Computed values

According to PBEsol, ordered Hf₀.₂₅Zr₀.₇₅TiGe (Amm2) (-3.6% biaxial strain in the (010) plane) has a density of states within about 0.4 eV of the Fermi level of 0.865 states/eV per atom, an energy relative to the unstrained cell of 49.37 meV/atom and a mean in-plane stress, positive in tension of -13.31 GPa.

At the r2SCAN level, W2Ti (Cmcm) shows a density of 14.46 g/cm³, a mean distance to the nearest neighbour of 2.669 Å, a lattice constant a of 3.151 Å, a lattice constant b of 13.33 Å, a lattice constant c of 4.544 Å and a mean distance from the Ti site to its 8 nearest neighbours of 2.768 Å.

At the PBEsol level, Li7NbO6 (R3) (+1% biaxial strain in the (11-20) plane) shows a hole mass (harmonic mean over directions) of 1.222 m_e, an energy relative to the unstrained cell of 0.795 meV/atom and a mean in-plane stress, positive in tension of 1.800 GPa.

At the PBEsol level, Mn₃Se₄ (Fd3̄m) (remark: not the ground state; without LO-TO splitting) shows a highest zone-center phonon of 285 cm⁻¹.

At the r2SCAN+D3(BJ) level, PbZn₂O₃ (Immm) (at 5 GPa) shows an electron effective mass of 0.91 electron masses.

At the PET-OMat-S (machine-learned potential) level, MgIn₂GeN₄ (I4̄2m) shows a shear modulus (Hill average) of 66.15 GPa, a Young's modulus (Hill average) of 169.5 GPa, an elastic constant C11 of 190.3 GPa, an elastic constant C12 of 94.07 GPa, an elastic constant C13 of 106.3 GPa and an elastic constant C33 of 170.2 GPa.

At the PBEsol level, CuGaSi2O6 (R3) (+1% biaxial strain in the (0001) plane) (remark: doubtful: the gap is so narrow that the bands may be inverted) shows a hole mass (harmonic mean over directions) of 3.841 m_e.

At the HSE06 level, In3Ga2P5 (C2) shows a calculated band gap of 1.84 eV.

Experiment gives Fe3Si (Fm-3m) a saturation moment per atom of 1.2 μB (DO3, extrapolated to 0 K). According to revTPSS, gupeiite (Fe₃Si) has a magnetic moment of 1.26 μB per atom.

At the HSE06 level, MgCdSc₃Ag (I4/mmm) (+2% biaxial strain in the (110) plane) shows a density of states within about 0.4 eV of the Fermi level of 0.600 states/eV per atom, an energy relative to the unstrained cell of 5.908 meV/atom and a mean in-plane stress, positive in tension of 2.043 GPa.

According to r2SCAN, Fe₄NiGa₂ (R3̄m) (+1.5% biaxial strain in the (0001) plane) has a magnetic moment of 1.46 μB per atom.

At the PET-MAD-S 1.6 (machine-learned potential) level, hexagonal diamond Si (P63/mmc) shows a lowest optical phonon at the zone centre (negative if imaginary) of 118.9 cm⁻¹.